First-principles data

| formula | symmetry | case | theory | remark | oxygen-17 hyperfine interaction tensor eigenvalue closest to zero [MHz] | ¹⁷O principal hyperfine coupling constant (middle by magnitude) [MHz] | principal component of A(¹⁷O) with the largest absolute value [MHz] | A_iso^core(¹⁷O) [MHz] |
|---|---|---|---|---|---|---|---|---|
| B4 zinc oxide | - | substitutional copper impurity at the zinc site neighboring a substitutional magnesium impurity at the zinc site (CuZn–MgZn), charge 0, spin 1/2, about C1 symmetry, nucleus: O with 4 Zn at 1.97 to 1.98 Å, 4.94 Å from the atom with the most spin | HSE06 | - | -0.72 | -0.74 | -2.40 | 0.38 |
| monoclinic hafnium oxide | P21/c | substitutional fluorine impurity at the oxygen site neighboring a substitutional scandium impurity at the hafnium site (FO–ScHf), charge -1, spin 1/2, on the O site with 3 Hf at a mean 2.08 Å, about C1 symmetry, nucleus: O with 4 Hf at 2.12 to 2.28 Å, 2.13 Å from the atom with the most spin | HSE06 | - | 2.19 | 3.45 | -18.4 | 4.15 |
| beta-Ga2O3 | C2/m | Be on Ga's site next to Fe on Ga's site, charge -1, spin 5/2, on the Ga site with 4 O at a mean 1.84 Å and the Ga site with 6 O at a mean 2.00 Å, about C1 symmetry, nucleus: O with 2 Ga at 1.83 Å and 1 Fe at 1.97 Å, 1.97 Å from the atom with the most spin | HSE06 | - | -12.8 | -15.1 | -20.2 | 2.44 |
| rock-salt magnesium oxide | - | substitutional mercury impurity at the magnesium site (HgMg), charge +1, spin 1/2, about D4h symmetry, nucleus: O with 5 Mg at 1.99 to 2.12 Å and 1 Hg at 2.29 Å, 2.29 Å from the atom with the most spin, mean of 2 alike | HSE06 | - | 9.41 | 9.41 | 15.7 | -2.32 |
| anatase (titanium dioxide) | - | substitutional cobalt impurity at the titanium site (CoTi), charge +1, spin 1, about Cs symmetry, nucleus: O with 1 Co at 1.77 Å and 2 Ti at 2.01 Å, 1.77 Å from the atom with the most spin | HSE06 | a lower, rearranged state exists | 4.76 | 11.1 | -36.0 | 9.16 |
| ordered Hf0.5Zr0.5O2 | Pc | substitutional titanium impurity at the hafnium site neighboring a hydrogen interstitial (Ti_Hf–H_i), polar orthorhombic phase, Hf and Zr in alternate (001) planes, charge -3, spin 1, about C1 symmetry, nucleus: O with 2 Zr at 2.12 to 2.19 Å, 1 Ti at 2.18 Å and 1 Hf at 2.19 Å, 2.18 Å from the atom with the most spin | HSE06 | - | 1.49 | 2.27 | 3.45 | 0.19 |
| monoclinic ZrO2 | P21/c | Al on Zr's site next to Sc on Zr's site, charge -1, spin 1/2, about C1 symmetry, nucleus: O with 1 Al at 1.86 Å and 2 Zr at 2.04 to 2.16 Å, 2.66 Å from the atom with the most spin | HSE06 | this charge is never the stable one | -1.13 | -1.20 | -17.1 | 4.20 |
| theta-alumina | C2/m | substitutional hafnium impurity at the aluminum site neighboring a substitutional silicon impurity at the aluminum site (HfAl–SiAl), charge +1, spin 1/2, on the Al site with 4 O at a mean 1.77 Å and the Al site with 6 O at a mean 1.93 Å, about Cs symmetry, nucleus: O with 2 Al at 1.76 to 1.81 Å and 1 Hf at 2.04 Å, 2.04 Å from the atom with the most spin, mean of 2 alike | HSE06 | this charge is never the stable one | -19.0 | -19.4 | -43.9 | 4.57 |
| quartz-type germanium dioxide | - | substitutional fluorine impurity at the oxygen site neighboring a substitutional yttrium impurity at the germanium site (FO–YGe), charge +1, spin 1/2, about C1 symmetry, nucleus: O with 1 Ge at 1.71 Å and 1 Y at 2.05 Å, 2.85 Å from the atom with the most spin | HSE06 | - | -3.09 | -3.22 | -20.9 | 4.78 |
| bixbyite indium oxide | - | substitutional zinc impurity at the indium site neighboring a substitutional zirconium impurity at the indium site (ZnIn–ZrIn), charge +1, spin 1/2, on the In site with 6 O at a mean 2.19 Å and the In site with 6 O at a mean 2.19 Å, about C1 symmetry, nucleus: O with 4 In at 2.15 to 2.27 Å, 2.66 Å from the atom with the most spin | HSE06 | - | 1.80 | 2.16 | -41.5 | 12.4 |